Simulation summary

formula & space group & case & theory & remark & result \\
\hline
TiSO5 & Pnma & +1.6% biaxial strain in the (100) plane, other dimensions held & DFT-PBE & - & E_strained − E_unstrained 3.666 meV per atom; average in-plane normal stress (+ tensile, − compressive) 2.996 GPa \\
ε-Bi2O3 & - & +1% biaxial strain in (100), no Poisson relaxation & CHGNet 0.3.0 (machine-learned potential) & doubtful: it relaxed to a cell whose proportions differ from the given one's by over 8% & E_strained − E_unstrained 0.801 meV per atom; average in-plane normal stress (+ tensile, − compressive) 0.774 GPa \\
HgZnSSe & R3m & +2% biaxial strain in the (0001) plane, other dimensions held & DFT-PBEsol & - & E_strained − E_unstrained 7.576 meV per atom; average in-plane normal stress (+ tensile, − compressive) 2.449 GPa \\
NbWMo2 & Cmm2 & +3% uniaxial strain along [100], other dimensions held & PET-OMat-S (machine-learned potential) & - & E_strained − E_unstrained 17.63 meV per atom; uniaxial normal stress (compression negative) 11.10 GPa \\
rock-salt CsCl & Fm-3m & +2% uniaxial strain along [110], other dimensions held & PET-OMAD-S (machine-learned potential) & - & E_strained − E_unstrained 1.034 meV per atom; uniaxial normal stress (compression negative) 0.397 GPa \\
Sc4IrPtGa2 & R-3m & -1.6% equibiaxial strain in (0001) & PET-OMat-S (machine-learned potential) & - & E_strained − E_unstrained 5.751 meV per atom; average in-plane normal stress (+ tensile, − compressive) -3.216 GPa \\
K3NaCr2O8 & P-3m1 & -2% biaxial strain in the (10-10) plane & DFT-PBEsol & - & E_strained − E_unstrained 3.213 meV per atom; average in-plane normal stress (+ tensile, − compressive) -1.488 GPa \\
β-Si3N4 & P63/m & -0.75% equibiaxial strain in (0001) & PBE+D3 & - & E_strained − E_unstrained 2.032 meV per atom; average in-plane normal stress (+ tensile, − compressive) -4.147 GPa \\